Calculated properties

Crystal & Space group & Theory & Result \\
\hline
PuNpLa₂N₆ & P2₁/c & DFT-r2SCAN & electron density of states mass 11 m_e; effective density of conduction states at 300 K 8.9e+20 per cm³; distance to the next conduction band of its spin 0.12 eV; hole mass 8.7 m_e; hole density of states mass 7.1 m_e; effective density of valence states at 300 K 4.7e+20 per cm³ \\
In₁₂PdLa₄ & Im3̄m & DFT-r2SCAN & shear modulus 39.4 GPa; Young's modulus 97.4 GPa; Poisson ratio 0.24; density 7.67 g/cm³; hydrostatic bulk modulus 61.9 GPa; universal anisotropy index 0.01 \\
Au₂Pd₂Ca₅ & Cmce & DFT-r2SCAN & absorption of a small sphere in water (400 to 700 nm) 34 μm²/μm³; absorption of a small sphere in water (700 to 1350 nm) 6.6 μm²/μm³ \\
Zr2Pd2AgAuIn2 & P-4m2 & DFT-r2SCAN & formation energy -0.56 eV per atom \\